Calculated properties

matlockite-type BaFCl (space group P4/nmm, #129), neutral barium-site vacancy, 24-atom cell by r²SCAN -> total spin moment ms of the cell 2 Bohr magnetons, maximum atom-resolved spin moment 0.284 Bohr magnetons
Ga₂NiO₄ (space group R3m, #160), substitutional lithium impurity at the nickel site (4-fold site), 1 in 4 by GGA-PBE -> total spin moment ms of the cell 1 Bohr magnetons, maximum atom-resolved spin moment 1.600 Bohr magnetons
ε-FeSi (space group P213), neutral Si-on-Fe antisite, 32-atom cell by GGA-PBEsol -> total spin moment ms of the cell 1.997 Bohr magnetons, maximum atom-resolved spin moment 0.406 Bohr magnetons
hexagonal LiO, substitutional nitrogen impurity at the oxygen site, 1 in 16 by r²SCAN -> total spin moment ms of the cell 1 Bohr magnetons, maximum atom-resolved spin moment 0.471 Bohr magnetons
La3AgSiS7 (space group P63), P substituting for S (site 1 of 3), 3.57% P by GGA-PBE -> total spin moment ms of the cell 1.002 Bohr magnetons, maximum atom-resolved spin moment 0.244 Bohr magnetons
Mg₂PCl (space group P6̄m2, #187), substitutional sulfur impurity at the chlorine site, 1 in 8 by HSE06 (remark: doubtful) -> total spin moment ms of the cell 0.000 Bohr magnetons, maximum atom-resolved spin moment 0.000 Bohr magnetons
ZrZnF₆ (space group Fm3̄m, #225), neutral fluorine self-interstitial, 32-atom cell by r²SCAN -> total spin moment ms of the cell 1 Bohr magnetons, maximum atom-resolved spin moment 0.513 Bohr magnetons
SnSe2O6 (space group P21/c), N substituting for O (site 2 of 3), 8.33% N by GGA-PBEsol -> total spin moment ms of the cell 1 Bohr magnetons, maximum atom-resolved spin moment 0.552 Bohr magnetons
ilmenite-type LiTaO3 (space group R-3), W substituting for Ta, 25% W by GGA-PBE -> total spin moment ms of the cell 0.998 Bohr magnetons, maximum atom-resolved spin moment 0.648 Bohr magnetons
SiSeS (space group Pban), Br substituting for Se, 1 in 16 by PBE+D3 -> total spin moment ms of the cell 1 Bohr magnetons, maximum atom-resolved spin moment 0.229 Bohr magnetons
Sc2InAlN4 (space group Cm), neutral Sc vacancy (site 2 of 2), 32-atom cell by r2SCAN+rVV10 (remark: doubtful: the moment doesn't fit the electron count, so bands are partly filled on this k-mesh) -> total spin moment ms of the cell 2.726 Bohr magnetons, maximum atom-resolved spin moment 0.412 Bohr magnetons
Ga₂YN₃ (space group P3m1, #156), neutral gallium-site vacancy (site 1 of 2), 24-atom cell by GGA-PBEsol -> total spin moment ms of the cell 3 Bohr magnetons, maximum atom-resolved spin moment 0.800 Bohr magnetons
MgZn4O5 (space group R-3m), neutral Mg vacancy, 40-atom cell by r²SCAN -> total spin moment ms of the cell 2 Bohr magnetons, maximum atom-resolved spin moment 0.144 Bohr magnetons
AlScN₂ (space group P3m1, #156), neutral nitrogen-site vacancy (site 7 of 8), 48-atom cell by GGA-PBE -> total spin moment ms of the cell 1 Bohr magnetons, maximum atom-resolved spin moment 0.136 Bohr magnetons
alpha-Si3N4 (space group P31c), Al substituting for Si (site 1 of 2), 1 in 12 by GGA-PBE (remark: doubtful) -> total spin moment ms of the cell 0.499 Bohr magnetons, maximum atom-resolved spin moment 0.106 Bohr magnetons
Al₃PAsSb (space group P3m1, #156), substitutional silicon impurity at the aluminum site (next to 3 As and 1 Sb), 8.33% Si by HSE06 (remark: doubtful) -> total spin moment ms of the cell 0.500 Bohr magnetons, maximum atom-resolved spin moment 0.008 Bohr magnetons